Computed values

* AgBiO2 (R-3m), +1.5% (0001) biaxial strain: r²SCAN hole mass (harmonic mean over directions) 1.487 m_e, energy relative to the unstrained cell 2.934 meV/atom, mean in-plane stress, positive in tension 1.690 GPa